Computed values

PET-OMat-S (machine-learned potential) gives Ga4TiLa (space group P6/mmm) a Voigt–Reuss–Hill shear modulus of 37.62 GPa, a Young's modulus E in the Hill approximation of 96.91 GPa, an elastic stiffness coefficient c11 of 115.1 GPa, an elastic stiffness coefficient c12 of 58.58 GPa, an elastic stiffness coefficient c13 of 61.48 GPa and an elastic stiffness coefficient c33 of 94.92 GPa.
SevenNet-0+D3(BJ) (machine-learned potential) predicts that CdCl2-type CdBr2 (space group R-3m) has a Voigt–Reuss–Hill shear modulus of 8.28 GPa, a Young's modulus E in the Hill approximation of 21.68 GPa, an elastic stiffness coefficient c11 of 44.31 GPa, an elastic stiffness coefficient c12 of 17.78 GPa, an elastic stiffness coefficient c13 of 9.67 GPa and an elastic stiffness coefficient c33 of 21.33 GPa.
r²SCAN gives RuNiSi (space group F-43m) a Voigt–Reuss–Hill shear modulus of 6.16 GPa, a Young's modulus E in the Hill approximation of 18.29 GPa, an elastic stiffness coefficient c11 of 223.3 GPa, an elastic stiffness coefficient c12 of 199.7 GPa, an elastic stiffness coefficient c44 of 3.85 GPa and a Hill-averaged Poisson ratio of 0.485.
PET-OMat-S (machine-learned potential) gives Se2MoO9 (space group Cmmm) a Voigt–Reuss–Hill shear modulus of 101.0 GPa, a Young's modulus E in the Hill approximation of 236.9 GPa, a Hill-averaged Poisson ratio of 0.172, a longitudinal sound velocity vl (polycrystalline) of 7.894 km s⁻¹, a S-wave velocity of the polycrystalline material of 4.966 km s⁻¹ and an elastic Debye temperature θD of 684.6 K.
PET-OMAD-S (machine-learned potential) predicts that AuCu3-type YIn3 (space group Pm-3m) has a Voigt–Reuss–Hill shear modulus of 29.70 GPa, a Young's modulus E in the Hill approximation of 76.46 GPa, an elastic stiffness coefficient c11 of 92.62 GPa, an elastic stiffness coefficient c12 of 43.48 GPa, an elastic stiffness coefficient c44 of 33.72 GPa and a Hill-averaged Poisson ratio of 0.287.
GGA-PBEsol predicts that cadmium metastannate (space group R32) has a Voigt–Reuss–Hill shear modulus of 48.87 GPa, a Young's modulus E in the Hill approximation of 132.5 GPa, an elastic stiffness coefficient c11 of 242.6 GPa, an elastic stiffness coefficient c12 of 150.2 GPa and an elastic stiffness coefficient c13 of 101.8 GPa.
SevenNet-l3i5 (machine-learned potential) predicts that Li2PCl5 (space group I4/m) has a Voigt–Reuss–Hill shear modulus of 12.27 GPa, a Young's modulus E in the Hill approximation of 31.91 GPa, an elastic stiffness coefficient c11 of 51.71 GPa, an elastic stiffness coefficient c12 of 7.85 GPa, an elastic stiffness coefficient c13 of 13.51 GPa and an elastic stiffness coefficient c33 of 69.91 GPa.
EAM (force field) gives Ni3PdCo2Fe2 (space group Pmm2) a Voigt–Reuss–Hill shear modulus of 54.44 GPa, a Young's modulus E in the Hill approximation of 145.9 GPa, a Hill-averaged Poisson ratio of 0.340, a longitudinal sound velocity vl (polycrystalline) of 4.981 km s⁻¹, a S-wave velocity of the polycrystalline material of 2.453 km s⁻¹ and an elastic Debye temperature θD of 360.7 K.
SevenNet-0 (machine-learned potential) gives PtRuO4 (space group Cmmm) a Voigt–Reuss–Hill shear modulus of 57.69 GPa and a Young's modulus E in the Hill approximation of 161.0 GPa.
MACE-MPA-0 (machine-learned potential) predicts that SnSi3 (space group P-4m2) (using the GeSi3 cell parameters) has a Voigt–Reuss–Hill shear modulus of 21.69 GPa, a Young's modulus E in the Hill approximation of 61.57 GPa, an elastic stiffness coefficient c11 of 165.3 GPa, an elastic stiffness coefficient c12 of 95.95 GPa, an elastic stiffness coefficient c13 of 118.2 GPa and an elastic stiffness coefficient c33 of 151.0 GPa.
SevenNet-0 (machine-learned potential) predicts that TiW2ZrSi4 (space group Pmm2) has a Voigt–Reuss–Hill shear modulus of 46.45 GPa, a Young's modulus E in the Hill approximation of 128.2 GPa, a Hill-averaged Poisson ratio of 0.380, a longitudinal sound velocity vl (polycrystalline) of 5.427 km s⁻¹, a S-wave velocity of the polycrystalline material of 2.387 km s⁻¹ and an elastic Debye temperature θD of 320.0 K.
PET-MAD-S 1.6 (machine-learned potential) predicts that AlIrRuTi (space group P4mm) has a Voigt–Reuss–Hill shear modulus of 113.4 GPa, a Young's modulus E in the Hill approximation of 285.8 GPa, an elastic stiffness coefficient c11 of 360.0 GPa, an elastic stiffness coefficient c12 of 138.2 GPa, an elastic stiffness coefficient c13 of 99.66 GPa and an elastic stiffness coefficient c33 of 394.0 GPa.
PET-MAD-S 1.6 (machine-learned potential) predicts that SrBaLi2H6 (space group P4/mmm) has a Voigt–Reuss–Hill shear modulus of 44.43 GPa, a Young's modulus E in the Hill approximation of 95.34 GPa, an elastic stiffness coefficient c11 of 87.53 GPa, an elastic stiffness coefficient c12 of 13.17 GPa, an elastic stiffness coefficient c13 of 11.13 GPa and an elastic stiffness coefficient c33 of 88.90 GPa.
GGA-PBEsol gives cesium hexaiodostannate(IV) (space group Fm-3m) a Voigt–Reuss–Hill shear modulus of 5.36 GPa, a Young's modulus E in the Hill approximation of 13.91 GPa, an elastic stiffness coefficient c11 of 15.50 GPa, an elastic stiffness coefficient c12 of 9.31 GPa, an elastic stiffness coefficient c44 of 7.75 GPa and a Hill-averaged Poisson ratio of 0.296.
PET-OMat-S (machine-learned potential) predicts that PdTiTe2S2 (space group P2/m) has a Voigt–Reuss–Hill shear modulus of 19.85 GPa, a Young's modulus E in the Hill approximation of 49.59 GPa, a Hill-averaged Poisson ratio of 0.249, a longitudinal sound velocity vl (polycrystalline) of 3.237 km s⁻¹, a S-wave velocity of the polycrystalline material of 1.871 km s⁻¹ and an elastic Debye temperature θD of 217.1 K.
PET-MAD-S 1.6 (machine-learned potential) gives Ti3Mo3Al4 (space group Amm2) a Voigt–Reuss–Hill shear modulus of 105.1 GPa and a Young's modulus E in the Hill approximation of 255.4 GPa.
MACE-MPA-0 (machine-learned potential) gives Ni6InSn (space group P4/mmm) a Voigt–Reuss–Hill shear modulus of 75.15 GPa, a Young's modulus E in the Hill approximation of 195.0 GPa, an elastic stiffness coefficient c11 of 228.0 GPa, an elastic stiffness coefficient c12 of 128.3 GPa, an elastic stiffness coefficient c13 of 126.6 GPa and an elastic stiffness coefficient c33 of 225.9 GPa.
MACE-MPA-0 (machine-learned potential) gives TiHfSrBaO6 (space group F-43m) a Voigt–Reuss–Hill shear modulus of 97.52 GPa, a Young's modulus E in the Hill approximation of 244.6 GPa, an elastic stiffness coefficient c11 of 299.0 GPa, an elastic stiffness coefficient c12 of 99.18 GPa, an elastic stiffness coefficient c44 of 95.95 GPa and a Hill-averaged Poisson ratio of 0.254.
r²SCAN gives Pb2Mo (space group P6222) a Voigt–Reuss–Hill shear modulus of 43.59 GPa, a Young's modulus E in the Hill approximation of 114.0 GPa, an elastic stiffness coefficient c11 of 136.2 GPa, an elastic stiffness coefficient c12 of 62.09 GPa, an elastic stiffness coefficient c13 of 77.12 GPa and an elastic stiffness coefficient c33 of 213.2 GPa.
PET-MAD-S 1.6 (machine-learned potential) predicts that Cd6S5Se (space group P3m1) has a Voigt–Reuss–Hill shear modulus of 14.67 GPa, a Young's modulus E in the Hill approximation of 40.61 GPa, an elastic stiffness coefficient c11 of 79.92 GPa, an elastic stiffness coefficient c12 of 51.93 GPa, an elastic stiffness coefficient c13 of 43.91 GPa and an elastic stiffness coefficient c33 of 87.47 GPa.
EAM (force field) predicts that NiPdCoFe (space group Pmmm) has a Voigt–Reuss–Hill shear modulus of 52.63 GPa, a Young's modulus E in the Hill approximation of 141.9 GPa, a Hill-averaged Poisson ratio of 0.348, a longitudinal sound velocity vl (polycrystalline) of 4.888 km s⁻¹, a S-wave velocity of the polycrystalline material of 2.362 km s⁻¹ and an elastic Debye temperature θD of 342.2 K.
When Mg2SnO4 (spinel, Fd-3m) is measured, the longitudinal speed of sound is 6.83 km/s (polycrystal) and the transverse speed of sound is 3.91 km/s (polycrystal). r²SCAN gives inverse spinel magnesium orthostannate (space group Imma) a Voigt–Reuss–Hill shear modulus of 74.90 GPa, a Young's modulus E in the Hill approximation of 192.0 GPa, a Hill-averaged Poisson ratio of 0.282, a longitudinal sound velocity vl (polycrystalline) of 7.198 km s⁻¹ and a S-wave velocity of the polycrystalline material of 3.969 km s⁻¹.
PET-MAD-S 1.6 (machine-learned potential) gives Ti8Si7Ge (space group Fmmm) a Voigt–Reuss–Hill shear modulus of 51.16 GPa, a Young's modulus E in the Hill approximation of 135.9 GPa, a Hill-averaged Poisson ratio of 0.328, a longitudinal sound velocity vl (polycrystalline) of 6.585 km s⁻¹, a S-wave velocity of the polycrystalline material of 3.332 km s⁻¹ and an elastic Debye temperature θD of 454.1 K.
SevenNet-l3i5 (machine-learned potential) predicts that NbTaC2 (space group Pmmn) has a Voigt–Reuss–Hill shear modulus of 161.7 GPa, a Young's modulus E in the Hill approximation of 413.4 GPa, a Hill-averaged Poisson ratio of 0.279, a longitudinal sound velocity vl (polycrystalline) of 6.954 km s⁻¹, a S-wave velocity of the polycrystalline material of 3.852 km s⁻¹ and an elastic Debye temperature θD of 568.5 K.